Simulation summary

HSE06 with independent particles predicts that Li3LuAt6 in C2 has a V_d (HSE06 bands) of 16.1, an ε_∞ (HSE06-IPA) of 4.78 and an optical absorption coefficient at 193 nm (HSE06 bands) of 105.41 per μm.
In experiments on MoO3 (Pnma), the electronic permittivity is 5.31. HSE06 with independent particles predicts that β′-MoO3 in P21/c has a V_d (HSE06 bands) of 14.0, an ε_∞ (HSE06-IPA) of 5.28 and an optical absorption coefficient at 193 nm (HSE06 bands) of 101.98 per μm.
HSE06 with independent particles gives Zn2SiO4-II a V_d (HSE06 bands) of 53.0, an ε_∞ (HSE06-IPA) of 2.90 and an optical absorption coefficient at 193 nm (HSE06 bands) of 12.01 per μm.